trigonal ScGa₂AlN₄ in P3m1 / PBEsol / theoretical density 4.687 g/cm³ / mean nearest-neighbour (NN) spacing 1.947 Å / lattice constant a 3.232 Å / lattice parameter c 10.47 Å / mean Sc-site bond distance (CN = 4) 2.043 Å
La2GaAlO6 in C2/m, +1% biaxial strain in the (001) plane / LDA / calculated Eg (direct) 3.999 eV